First-principles data

| Formula | Space group | System | Theory | Remark | Result |
|---|---|---|---|---|---|
| MgFe2O4 | Fd-3m | - | r2SCAN+U | without LO-TO splitting | highest zone-center phonon frequency 660 cm⁻¹ |
| α-MnO2 | - | temperature: 300 K | r2SCAN+U | - | median speed (heat carriers along the best direction) 4.1 km/s; median lifetime (heat carriers along the best direction) 20 ps |
| CuB4O7 | Cmcm | - | r2SCAN and HSE06 | - | highest polar longitudinal frequency 1326 cm-1 |
| Zn4Se3S | R3m | - | DFT-r2SCAN | signs depend on the cell's orientation | piezoelectric stress coefficient (e15) -0.01 C/m²; piezoelectric stress coefficient (e22) 0.02 C/m²; piezoelectric stress coefficient (e31) -0.01 C/m²; piezoelectric stress coefficient (e33) 0.05 C/m² |
| Ca(N3)2 | Fddd | holes | HSE06 + SOC | - | Seebeck coefficient at 600 K (doping 1e+18 per cm³) 853 μV/K; Seebeck coefficient at 600 K (doping 1e+19 per cm³) 655 μV/K; Seebeck coefficient at 600 K (doping 1e+20 per cm³) 456 μV/K; Seebeck coefficient at 600 K (doping 1e+21 per cm³) 256 μV/K |
| ullmannite-type BiIrSe | - | temperature: 300 K | DFT-r2SCAN | - | frequency below which heat is carried in 100 nm grains (50%) 59 cm-1; frequency below which heat is carried in 100 nm grains (90%) 97 cm-1 |
| Ag2MgZr2F14 | C2/m | - | DFT-HSE06 | - | electronic permittivity 2.56; refractive index 1.60; birefringence 0.211; reflectance below the gap 0.053; electronic polarisability 22.2 Å³ per formula unit |
| Mg31ZnO32 | Pm-3m | - | DFT-r2SCAN | - | highest polar longitudinal frequency 715 cm-1 |
| Hf3AlN | Cmcm | - | DFT-r2SCAN | - | highest phonon frequency 531 cm-1; mean phonon frequency 235 cm-1; Debye temperature of the mean phonon frequency 451 K; widest phonon gap 122 cm-1; zero point energy 43.7 meV/atom; isochoric specific heat at 298 K 0.189 J/(g K) |
| SrPd(PO4)2 | C2/c | - | DFT-r2SCAN | - | rms displacement along one axis at 0 K (Sr) 0.043 Å; rms displacement along one axis at 0 K (Pd) 0.030 Å; rms displacement along one axis at 0 K (P) 0.040 Å; rms displacement along one axis at 0 K (O) 0.057 Å |
| GeSi2As3 | C2/m | electron carriers | r2SCAN + SOC | The undoped crystal's own electrons and holes change the coefficient by 10 μV/K or more up to 10¹⁸ per cm³ at 900 K, and the second set's often at heavier doping and lower temperature too. Those values hang on the gap, and on giving electrons and holes the same relaxation time. r2SCAN usually makes a gap too narrow. HSE06 gives these bands a gap of 1.24 eV | Seebeck coefficient at 600 K (doping 1e+18 per cm³) -580 μV/K; Seebeck coefficient at 600 K (doping 1e+19 per cm³) -383 μV/K; Seebeck coefficient at 600 K (doping 1e+20 per cm³) -195 μV/K; Seebeck coefficient at 600 K (doping 1e+21 per cm³) -65 μV/K |
| C12H22CaO14 | C2 | - | r2SCAN and r2SCAN+rVV10 | - | largest Pockels coefficient 1.10 pm/V; largest n3r 4.48 pm/V; largest n3r over the permittivity along the field 1.08 pm/V |